With revPBE, we obtain for trigonal La3YO6 [P3m1] (under uniaxial strain of -3% in the [1-100] direction) (remark: doubtful) a hole mass (harmonic mean over directions) of 2.019 m_e.

With DFT-PBE, we obtain for orthorhombic LaAlO3 [Imma] ((001) plane strained biaxially by +3.6%) a calculated band gap of 3.82 eV. In the lab, unstrained LaAlO3 (perovskite, R-3c) shows a band gap of 5.6 eV.